Calculated properties

Crystal  Symmetry  System  Functional  Remark  Ionization energy [eV]
defect chalcopyrite Ga2S4Zn(100) surface  -  -  r2SCAN+rVV10  -  6.51
BiCuTe2(0001) surface  P-3m1  -  r2SCAN+rVV10  -  4.78
YAlF6  R-3  (01-12) surface  r2SCAN+rVV10  -  9.94
As2PdSr2(110) surface  Immm  -  DFT (r2SCAN)  -  2.62
AuBaBi(110) surface  F-43m  -  DFT (r2SCAN)  -  3.44
FHMg(010) surface  Pmn2_1  -  r2SCAN+rVV10  -  6.85
perovskite BaS3Zr(011) surface  -  -  r2SCAN+rVV10  -  5.68
NdSeF  P4/nmm  (001) surface  DFT (r2SCAN)  4f levels left out  6.42
NaNbO2  P63/mmc  (0001) surface  DFT (r2SCAN)  -  2.73
Li2HfO3  C2/c  (131) surface  DFT (r2SCAN)  -  5.79
anti-CdCl2-type Cs2O(0001) surface  R-3m  -  r2SCAN+rVV10  -  1.76
MgMo2S7(001) surface  P-42_1m  -  r2SCAN+rVV10  -  6.79
orthorhombic Ca2Si(001) surface  Pnma  -  r2SCAN+rVV10  -  2.71
TaReO6  P21  (001) surface  r2SCAN+rVV10  -  7.93
AsCaCu(10-12) surface  P6_3/mmc  -  r2SCAN+rVV10  -  3.42
AlC2LiO6(10-14) surface  R-3  -  DFT (r2SCAN)  -  7.38
AlFO(100) surface  P2_1/c  -  DFT (r2SCAN)  -  10.48
Li2Na3RbSb2(0001) surface  R-3m  -  r2SCAN+rVV10  -  1.76
HgLu2S4(010) surface  P2/c  -  r2SCAN+rVV10  -  6.43
Sc2MgPo2Te2  R-3m  (0001) surface  r2SCAN+rVV10  -  5.68
HfSeS  I4/m  (100) surface  r2SCAN+rVV10  -  6.46
Cl2HgO2Pb2(001) surface  C2/m  -  optB86b-vdW  -  6.11
BeCMg(001) surface  P4/nmm  -  DFT (r2SCAN)  -  2.23
KP3Si3(010) surface  Pmn2_1  -  r2SCAN+rVV10  -  3.90
F3LiMg(11-20) surface  R3c  -  DFT (r2SCAN)  -  8.78
IInO(001) surface  Pmmn  -  r2SCAN+rVV10  -  6.06
Hg2O6TaTl(0001) surface  R-3  -  r2SCAN+rVV10  -  6.07
BiTaBr6  P-6m2  (11-21) surface  optB86b-vdW  -  4.64
CsTlF2  P21/m  (10-1) surface  r2SCAN+rVV10  -  4.95
wurtzite LaN(11-20) surface  P6_3mc  -  r2SCAN+rVV10  -  2.13
BeO4Rh2(211) surface  Fd-3m  -  DFT (r2SCAN)  -  5.79
BaLiSb(10-12) surface  P6_3/mmc  -  r2SCAN+rVV10  -  3.48